Calculated properties

formula & space group & system & theory & remark & result \\
\hline
wurtzite AlN with 25% Be and 25% Si on the cation sublattice & - & stress-free, one quasi-random Al24Be12Si12N48 cell, uniform polarization reversal through the layered hexagonal structure & HSE06 on r2SCAN+rVV10 geometries & not checked against measurements & transition-state energy for polarization switching, relative to the initial polar state 360.5 meV per formula unit \\
bare rutile SnO2(110) & - & ligand transfer O* + PF5 → O-PF4* + F*, which hands F to a top Sn atom (originally bonded to 5 O), 1.29 nm² cell & r2SCAN+rVV10 & sensitive to the slab's thickness; the saddle may be that of another motion & zero-point vibrational energy correction to the barrier from the adsorbed state -0.01 eV; change in zero-point energy from the separated reactants to the transition state 0.03 eV \\
non-crystalline In-Ga oxide of metal composition In:Ga = 1:1 & - & In atom (bonded to 6 O at 2.09 to 2.33 Å), defect-free, quenched sample 5 & HSE06 on r2SCAN geometries & such values missed their lab check, which had only other elements; a learned potential made the glass & C_Q(¹¹⁵In) 185 MHz \\
atomic O on Ir (211) pre-dosed with MeCp at 1.6 nm⁻² & - & 1.82 nm² cell & rev-vdW-DF2 & this method missed its lab check on clean surfaces; the clean surface's cell may differ in width & ΔΔE_ads vs. clean surface (positive = weaker binding) -0.02 eV \\
aluminium antimonide & F-43m & PKA on the Al sublattice, bonded to 4 Sb, 144-atom cell at 0 K, kicked along [-1 0.15 0.55], 46° from pointing at a bonded neighbour, on a line that passes 1.2 Å from the Sb atom 5.0 Å ahead, one trajectory after a recoil of 20.6 eV & RPBE on r2SCAN geometries & not checked against measurements & maximum potential energy along the trajectory relative to the perfect crystal 16.03 eV \\
(0001) surface of β-Si3N4 bearing 6.0 NH2 and 6.0 NH per square nanometer & - & band of the Si-N stretch of NH2 bonded to Hf and Si (one mode per cell) at the reacting site after the step N-H* + Hf(NEtMe)4 → N-Hf(NEtMe)3* + HNEtMe, 1.5 nm² cell & PBEsol & not checked against measurements; the product may have lower forms; rough, from few k-points & per-cell infrared absorption intensity summed over x and y in the surface plane 30 km/mol \\
non-crystalline Ga-Zn oxide of metal composition Ga:Zn = 2:1 & - & O atom (bonded to 3 Ga and 1 Zn; 2.96 Å from the defect) at an O vacancy with one H 2.0 Å away (charge -1; as H on metal; the missing O was bonded to 2 Ga and 2 Zn; the metals nearest to the vacant site are Ga at 1.5 Å, Zn at 1.6 Å, Ga at 2.0 Å, Zn at 2.7 Å and Zn at 2.8 Å) & HSE06 on r2SCAN geometries & such values missed their lab check; a learned potential made the glass; metals trap two of the electrons & C_Q(¹⁷O) -2.11 MHz \\
amorphous In-Ga-Zn oxide (In:Ga:Zn = 1:4:1) & - & Ga atom (bonded to 4 O; 3.31 Å from the defect) at interstitial H (charge -1; as H on metal; nearest metals Ga at 1.6 Å, Ga at 1.8 Å, Zn at 2.8 Å, Ga at 3.1 Å and In at 3.2 Å) & r2SCAN & not checked against measurements; a learned potential made the glass; usually not the lowest form at this charge; without the cell's charged background, about 0.2 eV higher per unit of positive charge; with the core hole its sign may differ & initial-state Ga 1s core-level shift (CLS) from the mean Ga binding energy in the defect-free film 0.38 eV; change in the atom's initial-state Ga 1s binding energy on introducing the defect -0.01 eV \\
hexagonal La2O3 & P-3m1 & Hf on La's site next to N on O's site, in its lowest form at each charge & r2SCAN & not checked against measurements & relaxation volume (charge state -1, electron reservoir at the VBM) -2.8 Å^3; relaxation volume (charge state -1, electron reservoir at the CBM) -3.1 Å^3 \\
migration of interstitial N along the Σ5 (210) symmetric tilt grain boundary about [001] in CsCl-structured RuAl & - & - & r2SCAN & not checked against measurements & E_segr vs the same defect in bulk RuAl (<0 = bound) -0.13 eV \\
Ge(100)-(2×1), with one H on each dimer atom, after replacing 6.3 H per nm² by Br & - & 1.28 nm² cell & r2SCAN+rVV10 & - & mean QTAIM (Bader) atomic charge in the starting surface, surface Ge subsequently bonded to 1 added Br 0.31 e; mean QTAIM (Bader) atomic charge of surface Ge in the modified surface, 1 added Br attached 0.42 e; average initial length of the Ge–Ge back bonds left unbroken by the modification, for surface Ge atoms that bond to 1 added Br 2.463 angstrom; average backbond length to Ge after the modification for surface Ge bound to 1 of the added Br (intact backbonds only) 2.471 angstrom \\
bare RuO2(110) & - & ordered monolayer of the phosphonic acid C6H7O3P (R-PO(OH)2 → RPO3H* + H*, R = phenyl, H* on a surface anion), 5.1 molecules per nm², 2 per cell & optB88-vdW on rev-vdW-DF2 geometries & not checked against measurements; r2SCAN+rVV10's magnetism here may be an artefact; not every molecule is bonded to the surface; protons moved, so the layer isn't quite the equation's product; without spin, though the layer may be magnetic & average reaction energy per adsorbate (uncoated surface and gas as reference, negative = favourable) -2.79 eV \\